Simulation summary

Formula & Symmetry & System & Method & Result & experiment \\
\hline
OS$_{3}$Zn$_{4}$ & No. 215 & - & DFT-HSE06 & theoretical min. direct gap 2.29 eV & - \\
Be$_{2}$SeTe & No. 122 & - & an independent-particle absorption spectrum (r2SCAN, shifted to HSE06's gap) & theoretical energy of the absorption threshold above the fundamental gap 1.19 eV; refractive-index anisotropy at 589 nm 0.003; index of refraction at 589 nm 2.63 & - \\
PrAg3Se3 & P-31m, #162 & - & DFT-HSE06 & average volume per atom 25.0 A^3/atom & - \\
Be2GeSiN4 & I-4 & - & DFT-HSE06 & theoretical min. direct gap 4.83 eV & - \\
CdFe$_{2}$O$_{4}$ spinel ferrite & - & - & PBEsol+DMFT at 600 K with no U on the anions, paramagnetic, at long wavelengths & n(ω→0) from DMFT 2.054 & refractive index 2.39 (at 589 nm) \\
MgO$_{4}$Zn$_{3}$ & No. 8 & temperature: 300, grain: 20, mass of: Mg, mass: 65.4 & Boltzmann equation in r2SCAN, with Mg's mass set to 65.4 & coherence fraction κ$_{C}$/(κ$_{P}$ + κ$_{C}$) at room temperature from r2SCAN BTE calculations with one element's mass modified 1.00 %; four-phonon contribution to the total scattering rate of heat-carrying phonons at room temperature with one element's mass modified (BTE, r2SCAN) 10.0 %; mean free path Λ$_{50}$ at which the normalized cumulative κ$_{lat}$ reaches 0.5 (r²SCAN BTE, one element's mass modified, T = 300 K) 110.3 nm; lattice thermal conductivity along the a axis at room temperature from the Boltzmann transport equation in r2SCAN with the atomic mass of one element changed 38.86 W/m-K; phonon thermal conductivity along the b axis at room temperature from r²SCAN Boltzmann transport calculations with the mass of one atomic species modified 41.21 W/m-K; c-axis lattice thermal conductivity at room temperature from the Boltzmann transport equation in r2SCAN with the atomic mass of one element altered 36.98 W/m-K & - \\
AlCHf$_{3}$ & No. 63 & - & DFT-r2SCAN & lowest plasma frequency ω$_{p}$ along any direction 2.44 eV; max. eigenvalue of the ω$_{p}$ tensor 5.74 eV; plasma frequency along the a axis 5.74 eV; plasma energy along the b direction 2.44 eV; c-axis plasma frequency 3.54 eV; square root of the Fermi-surface average of v_F² 4.86 10⁵ m/s & - \\
ScV2O6 & P21 & - & r2SCAN+U & bulk modulus B$_{0}$ 158 GPa & - \\